Q: What does a learned potential (on structures that it relaxed and DFT didn't) give for MgMnO3 ilmenite (ion: Cu, by: interstitial, directions: 1)?
A: The ML-potential diffusion barrier for interstitial copper along the most favourable path is 2.46 eV.

Q: What does r²SCAN+U give for cubic Ge1 Ni4 O8 Ti1 (F-43m, cubic)?
A: The net magnetization is 0.0 μ_B/atom.

Task: estimate the DFT-r2SCAN result for a (001) slab of tetragonal sodium copper telluride (NaCuTe) (P4/nmm, tetragonal).
Answer: ionization energy 2.9 eV

Q: What does DFT-r2SCAN give for Sr3Ag2 (P4/mbm)?
A: The E_form is -0.2 eV per atom.

Task: estimate the r²SCAN+U result for a neutral O monovacancy (V_O) in orthorhombic As1 Fe1 O4 (Pnma, orthorhombic).
Answer: vacancy-induced change in total magnetic moment 0.00 Bohr magnetons

Q: What does r²SCAN+rVV10 give for cubic calcium yttrium telluride (CaY6Te8) (Fm-3m, cubic)?
A: The bulk elastic modulus is 58 GPa.

Task: estimate the DFT-r2SCAN result for Ni7GeSi16 (Fm-3m).
Answer: average volume per atom 14 A^3/atom

Q: What does the study of a defect (r²SCAN+rVV10, against HSE06's band edges, with one trapped carrier's self-interaction removed) give for a Sb atom occupying a Te lattice site (Sb_Te) in tetragonal silver cadmium aluminum telluride (AgCd2AlTe4) (I-42m, tetragonal)?
A: The defect formation energy for a midgap Fermi level, minimized over the allowed atomic chemical potentials is 1.00 eV.

Q: What does DFT-r2SCAN give for chalcopyrite-type ZnGeP2?
A: The minimum site-exchange energy of two unlike atoms is 1.06 eV.

Q: What does DFT-HSE06 give for monoclinic F1 O3 Se1 Y1 (P2_1/c, monoclinic)?
A: The theoretical direct gap E_g^dir is 6.09 eV, the theoretical band gap with SOC is 5.89 eV, the density is 4.76 g/cm³ and the energy above the convex hull of competing phases is 25 meV/atom.

Q: What does DFT-r2SCAN give for cubic Nb-Ni compound Nb3Ni (Pm-3n, cubic)?
A: The shear modulus of elasticity is 85 GPa and the tensile modulus is 221 GPa.

Q: What does DFT-r2SCAN give for Sc8CS4 (R-3m)?
A: The average volume per atom is 19 A^3/atom.

Task: estimate the HSE06+D3 result for rhombohedral Ga1 Hg1 Sb1 Te1 (R3m, rhombohedral).
Answer: theoretical bandgap 0.4 eV

Q: What does r²SCAN+rVV10 give for Cs2SiF6 (Fm-3m)?
A: The bulk elastic modulus is 23 GPa.

Task: estimate the DFT-HSE06 result for monoclinic barium scandium indium oxide (Ba24Sc23InO60) (Pm, monoclinic).
Answer: theoretical bandgap 4.2 eV

Q: What does r²SCAN+rVV10 give for the (001) surface of In15BSb16 (Cm)?
A: The surface formation energy is 0.5 J/m2.

Task: estimate the DFT-r2SCAN result for hexagonal Tb-Pd-In compound TbPdIn (P-62m, hexagonal) (remark: 4f levels left out).
Answer: theoretical bandgap 0.0 eV

Q: What does RPBE give for a (110) slab of cubic Y-Al compound YAl (Pm-3m, cubic)?
A: The RPBE adsorption energy of O is -2.358 eV.

Q: What does DFT-HSE06 give for Tl6Te3S (P21/c)?
A: The theoretical direct gap E_g^dir is 1.00 eV and the theoretical band gap with SOC is 0.39 eV.

Q: What does DFT-HSE06 give for tetragonal Rb4 S1 Se1 (P4/mmm, tetragonal)?
A: The theoretical direct gap E_g^dir is 2.83 eV and the theoretical band gap with SOC is 2.77 eV.

Task: estimate the r²SCAN+U result for a (110) slab of cubic neodymium iron scandium oxide (Nd3Fe3Sc2O12) (Ia-3d, cubic) (remark: perhaps lowered by a distortion).
Answer: surface formation energy 2.0 J/m2

Task: estimate the DFT-HSE06 result for SrCo4O8 (R-3m).
Answer: E_form -1.5 eV per atom

Task: estimate the DFT-r2SCAN result for a neutral Hf monovacancy (V_Hf) in orthorhombic Sc-Hf-Rh compound Sc5HfRh6 (Cmmm, orthorhombic) (hafnium chemical potential at its upper limit).
Answer: ΔE_f 2.7 eV

Task: estimate the r²SCAN+rVV10 result for a (101) slab of tetragonal As1 O1 Y1 Zn1 (P4/nmm, tetragonal).
Answer: surface formation energy 1.1 J/m2